Calculated properties

O8 S1 Se1 Te2 (space group Cm)
functional: r²SCAN
hole effective mass (harmonic mean over directions): 3.288 mₑ
Γ-point frequency of the computational cell's topmost phonon branch: 973.9 cm⁻¹

Ca1 P1 Zn1 (space group C2/m)
functional: MS-PBEl
hole effective mass (harmonic mean over directions): 0.841 mₑ

As1 K1 Te2 (space group R3m)
functional: TPSS
hole effective mass (harmonic mean over directions): 0.759 mₑ

Cd2 Hg1 S2 Se2 Zn1 (space group Pmm2)
functional: OFR2
hole effective mass (harmonic mean over directions): 0.196 mₑ
mixing energy relative to Cd2HgZnSe4 and Cd2HgZnS4 in the Pmm2 structure: 7.695 meV per atom

HgAlSF (space group P3m1)
functional: vdW-DF3-opt2
remark: doubtful
hole effective mass (harmonic mean over directions): 0.731 mₑ

Cu1 Lu1 O2 (space group P63/mmc)
functional: PBEsol
hole effective mass (harmonic mean over directions): 1.387 mₑ
Voigt–Reuss–Hill shear modulus: 37.66 GPa
Young's modulus (Voigt–Reuss–Hill average): 103.3 GPa
second-order elastic constant C11: 197.0 GPa
second-order elastic constant C12: 68.39 GPa

Hg2 S1 Se4 Te1 Zn4 (space group C2)
functional: HISS
hole effective mass (harmonic mean over directions): 0.291 mₑ
Voigt–Reuss–Hill shear modulus: 25.69 GPa
Young's modulus (Voigt–Reuss–Hill average): 67.74 GPa
Γ-point frequency of the computational cell's topmost phonon branch: 294.1 cm⁻¹
mixing energy relative to HgZn2SSe2 and HgZn2TeSe2 in the Imm2 structure: 1.799 meV per atom
polycrystalline Poisson's ratio ν (Hill average): 0.319

Be2 Mg2 Se3 Te1 (space group R3m)
functional: N12
hole effective mass (harmonic mean over directions): 0.399 mₑ
second-order elastic constant C11: 75.62 GPa
second-order elastic constant C12: 34.68 GPa
second-order elastic constant C13: 29.12 GPa
second-order elastic constant C33: 121.0 GPa

K2SnGeTe4 (space group Fmm2)
functional: HSE06
remark: doubtful
hole effective mass (harmonic mean over directions): 1.024 mₑ

Cs3 Li3 P2 (space group R-3m)
functional: PBEsol
remark: doubtful
hole effective mass (harmonic mean over directions): 2.243 mₑ

Ba1 C1 Cd1 F2 O3 (space group P63/m)
functional: LDA
hole effective mass (harmonic mean over directions): 2.378 mₑ

GaAlB2As2P2 (space group Pm)
functional: HLE17
hole effective mass (harmonic mean over directions): 0.270 mₑ

Cu2Al2SeTe3 (space group C2)
functional: PBEsol
hole effective mass (harmonic mean over directions): 0.244 mₑ
Voigt–Reuss–Hill shear modulus: 26.45 GPa
Young's modulus (Voigt–Reuss–Hill average): 69.34 GPa
polycrystalline Poisson's ratio ν (Hill average): 0.311
longitudinal sound velocity v_l (polycrystalline): 4.279 km s⁻¹
polycrystalline shear wave velocity: 2.241 km s⁻¹

Au1 La1 O1 S1 (space group Cmme)
functional: vdW-DF2
hole effective mass (harmonic mean over directions): 0.426 mₑ
Voigt–Reuss–Hill shear modulus: 26.66 GPa
Young's modulus (Voigt–Reuss–Hill average): 70.82 GPa
polycrystalline Poisson's ratio ν (Hill average): 0.328
longitudinal sound velocity v_l (polycrystalline): 3.736 km s⁻¹

Cd1 Ge1 O4 Sn1 Zn1 (space group Pm)
functional: PBEsol
hole effective mass (harmonic mean over directions): 0.561 mₑ
Voigt–Reuss–Hill shear modulus: 32.24 GPa
Young's modulus (Voigt–Reuss–Hill average): 82.15 GPa
Γ-point frequency of the computational cell's topmost phonon branch: 590.5 cm⁻¹
polycrystalline Poisson's ratio ν (Hill average): 0.274
longitudinal sound velocity v_l (polycrystalline): 4.028 km s⁻¹

HfPtTi2S8 (space group P3m1)
functional: r2SCAN+rVV10
hole effective mass (harmonic mean over directions): 1.337 mₑ

Ga2 S1 Se1 Te1 (space group Cc)
functional: r²SCAN
hole effective mass (harmonic mean over directions): 0.913 mₑ
Γ-point frequency of the computational cell's topmost phonon branch: 310.0 cm⁻¹
mixing energy relative to Ga2SeTe2 and Ga2SeS2 in the Imm2 structure: 20.28 meV per atom

Cd1 Na1 Se2 Tl1 (space group C2/m)
functional: HLE16
hole effective mass (harmonic mean over directions): 0.717 mₑ

Ba2 S4 Sr1 Zn1 (space group Cmmm)
functional: LDA
remark: doubtful
hole effective mass (harmonic mean over directions): 0.435 mₑ

Cd1 Hg1 Se4 Zn2 (space group Amm2)
functional: MVS
hole effective mass (harmonic mean over directions): 0.317 mₑ

Ca1 O1 Se1 Zn1 (space group P63mc)
functional: TM
hole effective mass (harmonic mean over directions): 0.397 mₑ

Cd2 Hg1 Se1 Te2 (space group Imm2)
functional: r2SCAN-L
hole effective mass (harmonic mean over directions): 0.120 mₑ

Nb1 S4 Sc1 (space group P2/c)
functional: r²SCAN
hole effective mass (harmonic mean over directions): 0.251 mₑ

TlAlSSe (space group Pm)
functional: r2SCAN+rVV10
hole effective mass (harmonic mean over directions): 0.305 mₑ

BiSb3P4O4 (space group P1)
functional: r2SCAN+D3(BJ)
hole effective mass (harmonic mean over directions): 0.297 mₑ

Cd3 Mg1 Se3 Te1 (space group P3m1)
functional: r²SCAN
hole effective mass (harmonic mean over directions): 0.332 mₑ

InAl4As2Sb3 (space group Cm)
functional: optB88-vdW
hole effective mass (harmonic mean over directions): 0.170 mₑ

La4 O4 S1 Te1 (space group Cmmm)
functional: r²SCAN
hole effective mass (harmonic mean over directions): 0.706 mₑ
Γ-point frequency of the computational cell's topmost phonon branch: 537.9 cm⁻¹
mixing energy relative to La2O2Te and La2O2S in the I4/mmm structure: 19.93 meV per atom

Hf2 S1 Se5 Zr1 (space group P3m1)
functional: r2SCAN+rVV10
hole effective mass (harmonic mean over directions): 0.285 mₑ

Br1 La1 Li1 N1 (space group R3m)
functional: r²SCAN
hole effective mass (harmonic mean over directions): 1.157 mₑ

Bi3SbP4S4 (space group P1)
functional: optB88-vdW
hole effective mass (harmonic mean over directions): 0.402 mₑ

chalcopyrite ZnSiN2
functional: LDA
hole effective mass (harmonic mean over directions): 1.228 mₑ